With PBEsol, with HSE06's band energies, we obtain for Cd2SbI (space group I-42d) (carriers: electrons) an acoustic phonons' share of the electrons' resistance, to the nearest 5% of 5 % and an electrons' density-of-states mass on HSE06's bands of 0.11 mₑ.
With PBEsol, with HSE06's band energies, we obtain for PbBiTeI3 (space group P3m1) (carriers: electrons) an acoustic phonons' share of the electrons' resistance, to the nearest 5% of 5 % and an electrons' density-of-states mass on HSE06's bands of 0.64 mₑ.